Compound  Functional  Remark  Result  observed
Re(0001) on Sc2O3(110) (bixbyite structure)  r²SCAN+rVV10 with HSE06 band edges  -  Schottky barrier Φ_n 2.21 eV  -
SnSe monolayer supported on TaSe2  r²SCAN+rVV10 with HSE06 band edges  this method failed a lab check: a barrier's change between two contacts, against spectra  Schottky barrier Φ_n 1.55 eV; Schottky barrier Φ_p -0.00950 eV  -
cubic HfRu(110)/rhombohedral MoS2(0001)  r²SCAN+rVV10 with HSE06 band edges  this method failed a lab check: a barrier's change between two metals on one substrate  Schottky barrier Φ_n 0.650 eV; Schottky barrier Φ_p 0.761 eV  -
cubic NiMnSb(110)/tetragonal CuAlSe2(101)  r²SCAN+rVV10 with HSE06 band edges  this method failed a lab check: a barrier's change between two metals on one substrate  Schottky barrier Φ_n 1.20 eV; Schottky barrier Φ_p 1.11 eV  -
rhombohedral Ni3Se2(01-12)/tetragonal ZrO2(100), coincidence cell 2  r²SCAN+rVV10 with HSE06 band edges  this method failed a lab check: a barrier's change between two metals on one substrate  Schottky barrier Φ_n 3.45 eV; Schottky barrier Φ_p 2.24 eV  -
AuGa2/Ga2AsP(001) Schottky junction  r²SCAN with HSE06 band edges  this method failed a lab check: a barrier's change between two contacts on one III–V crystal; this method failed a lab check: a barrier's change between two nitrides or other such compounds on Si or Ge  Schottky barrier Φ_n 1.38 eV; Schottky barrier Φ_p 0.431 eV  -
GaTe monolayer supported on Au(110)  r²SCAN+rVV10 with HSE06 band edges  this method failed a lab check: a barrier's change between two contacts, against spectra  Schottky barrier Φ_n 0.589 eV; Schottky barrier Φ_p 1.53 eV  -
C49-TiSi2 on Si(110), with segregated Pd  r²SCAN with HSE06 band edges  this method failed a lab check: a barrier's change on adding atoms  Schottky barrier Φ_n 0.500 eV; Schottky barrier Φ_p 0.619 eV  -
rutile RuO2(101)/orthorhombic Sr2Sn(101)  r²SCAN+rVV10 with HSE06 band edges  this method failed a lab check: a barrier's change between two metals on one substrate  Schottky barrier Φ_n 0.393 eV; Schottky barrier Φ_p 0.135 eV  -
tetragonal Ta5Si3(110)/trigonal La2O3(0001)  r²SCAN+rVV10 with HSE06 band edges  this method failed a lab check: a barrier's change between two metals on one substrate  Schottky barrier Φ_n 1.58 eV; Schottky barrier Φ_p 3.70 eV  -
trigonal TiSe2(0001)/cubic Cs2TeCl6(111)  r²SCAN+rVV10 with HSE06 band edges  this method failed a lab check: a barrier's change between two metals on one substrate  Schottky barrier Φ_n 2.04 eV; Schottky barrier Φ_p 1.14 eV  -
β-Mo2N(001)/tetragonal AgAlSe2(101)  r²SCAN+rVV10 with HSE06 band edges  this method failed a lab check: a barrier's change between two metals on one substrate  Schottky barrier Φ_n 0.679 eV; Schottky barrier Φ_p 1.63 eV  -
Tm on InGaP2(110)  r²SCAN with HSE06 band edges  this method failed a lab check: a barrier's change between two contacts on one III–V crystal; this method failed a lab check: a barrier's change between two nitrides or other such compounds on Si or Ge; 4f levels left out  Schottky barrier Φ_n 0.697 eV; Schottky barrier Φ_p 1.04 eV  -
P42/mnm MoO2(100) on C2/m Sc2Si2O7(110)  r²SCAN+rVV10 with HSE06 band edges  this method failed a lab check: a barrier's change between two metals on one substrate  Schottky barrier Φ_n 2.82 eV; Schottky barrier Φ_p 3.57 eV  -
Ru(0001)–baddeleyite-type HfO2(111) interface  r²SCAN+rVV10 with HSE06 band edges  -  Schottky barrier Φ_n 2.09 eV  -
fcc Pt(111)/scheelite-type ZrGeO4(001)  r²SCAN+rVV10 with HSE06 band edges  this method failed a lab check: a barrier's change between two metals on one substrate  Schottky barrier Φ_n 1.93 eV; Schottky barrier Φ_p 3.89 eV  -
hexagonal Ta2GaC(0001)/c-BN(110)  r²SCAN+rVV10 with HSE06 band edges  this method failed a lab check: a barrier's change between two metals on one substrate  Schottky barrier Φ_n 3.20 eV; Schottky barrier Φ_p 2.59 eV  -
orthorhombic Ag3Sn(100)/hexagonal AlN(10-10)  r²SCAN+rVV10 with HSE06 band edges  this method failed a lab check: a barrier's change between two metals on one substrate  Schottky barrier Φ_n 2.99 eV; Schottky barrier Φ_p 2.65 eV  -
Tl/ZnTe(110) Schottky junction  r²SCAN with HSE06 band edges  this method failed a lab check: a barrier's change between two contacts on one III–V crystal; this method failed a lab check: a barrier's change between two nitrides or other such compounds on Si or Ge  Schottky barrier Φ_n 1.25 eV; Schottky barrier Φ_p 0.708 eV  -
InSe monolayer supported on Pt(110)  r²SCAN+rVV10 with HSE06 band edges  this method failed a lab check: a barrier's change between two contacts, against spectra  Schottky barrier Φ_n 0.605 eV; Schottky barrier Φ_p 1.81 eV  -
cubic ZrMo2(100)/orthorhombic Sb2S3(100)  r²SCAN+rVV10 with HSE06 band edges  this method failed a lab check: a barrier's change between two metals on one substrate  Schottky barrier Φ_n 1.04 eV; Schottky barrier Φ_p 0.746 eV  -
TiSi2(010) [Fddd]/orthorhombic BaGeO3(001)  r²SCAN+rVV10 with HSE06 band edges  this method failed a lab check: a barrier's change between two metals on one substrate  Schottky barrier Φ_n 0.631 eV; Schottky barrier Φ_p 4.87 eV  -
Mo/InP(110) Schottky junction  r²SCAN with HSE06 band edges  this method failed a lab check: a barrier's change between two contacts on one III–V crystal; this method failed a lab check: a barrier's change between two nitrides or other such compounds on Si or Ge  Schottky barrier Φ_n 0.369 eV; Schottky barrier Φ_p 0.967 eV  -
P-6m2 TaN(11-20) on Fm-3m BaTe(100)  r²SCAN+rVV10 with HSE06 band edges  this method failed a lab check: a barrier's change between two metals on one substrate  Schottky barrier Φ_n 0.313 eV; Schottky barrier Φ_p 1.73 eV  -
fcc Ag(111)/skutterudite CoSb3(110)  r²SCAN+rVV10 with HSE06 band edges  this method failed a lab check: a barrier's change between two metals on one substrate  Schottky barrier Φ_n 0.706 eV; Schottky barrier Φ_p 0.0885 eV  -
P-6m2 MoP(10-11) on P42/mnm FeGa3(111), fit 2  r²SCAN+rVV10 with HSE06 band edges  this method failed a lab check: a barrier's change between two metals on one substrate  Schottky barrier Φ_n 0.185 eV; Schottky barrier Φ_p 0.736 eV  -
fcc Pd(100)/scheelite-type SrZnF4(001)  r²SCAN+rVV10 with HSE06 band edges  this method failed a lab check: a barrier's change between two metals on one substrate  Schottky barrier Φ_n 2.21 eV; Schottky barrier Φ_p 5.45 eV  -
Ga(010)–La2SiO5(100) interface  r²SCAN+rVV10 with HSE06 band edges  -  Schottky barrier Φ_n 2.34 eV  -
cubic ScB12(110)/SiC(110) [F-43m]  r²SCAN+rVV10 with HSE06 band edges  this method failed a lab check: a barrier's change between two metals on one substrate  Schottky barrier Φ_n 0.351 eV; Schottky barrier Φ_p 1.87 eV  -
cubic Ir3Ge7(100)/L-Mg2NF(001)  r²SCAN+rVV10 with HSE06 band edges  this method failed a lab check: a barrier's change between two metals on one substrate  Schottky barrier Φ_n 1.90 eV; Schottky barrier Φ_p 1.77 eV  -
Au/CdTe(110) Schottky junction  r²SCAN with HSE06 band edges  this method failed a lab check: a barrier's change between two contacts on one III–V crystal; this method failed a lab check: a barrier's change between two nitrides or other such compounds on Si or Ge  Schottky barrier Φ_n 0.293 eV; Schottky barrier Φ_p 0.950 eV  Au on CdTe: Schottky barrier for electrons 0.86 eV (300 K, n-type; average where reported values spread), Schottky barrier for holes 0.6 eV (p-type)
fluorite-type NiSi2(110)/orthorhombic Ca2Ga2O5(010)  r²SCAN+rVV10 with HSE06 band edges  this method failed a lab check: a barrier's change between two metals on one substrate  Schottky barrier Φ_n 0.960 eV; Schottky barrier Φ_p 3.05 eV  -